Simulation summary

| crystal | space group | case | theory | remark | result |
|---|---|---|---|---|---|
| monoclinic gallium(III) oxide | - | O vacancy complexed with an Al-for-Ga substitution, O site with 3 Ga neighbours at a mean 1.91 Å and Ga site with 6 O neighbours at a mean 2.00 Å, magnetic moment 0 μ_B at q = +2 and 1 μ_B at q = +1, metastable configuration at q = +2 | HSE06 | one charge is never the lowest (negative U); the pair isn't bound at some charges; from an extrapolated curve; such values missed their lab check | Franck–Condon relaxation energy in charge state +1 after a vertical transition from charge state +2 2.41 eV |
| IGZO | P2/m | Sn-for-Ga substitution complexed with a N-for-O substitution, cation-ordered structure, O site coordinated by 2 Ga + 2 Zn, average distance 2.03 Å, total magnetic moment 1 μB for q = +1 and 0 μB for q = 0, metastable configuration for q = 0 | DD-r2SCAN | such values missed their lab check | Franck–Condon relaxation energy in charge state +1 after a vertical transition from charge state 0 1.11 eV; S_HR in charge state +1, from the geometry of charge state 0 38; effective phonon frequency ħΩ for charge state +1 in the +1/0 configuration coordinate diagram 25 meV; Franck–Condon relaxation energy in charge state 0 after a vertical transition from charge state +1 1.24 eV; S_HR in charge state 0, from the geometry of charge state +1 38; effective phonon frequency ħΩ for charge state 0 in the +1/0 configuration coordinate diagram 29 meV |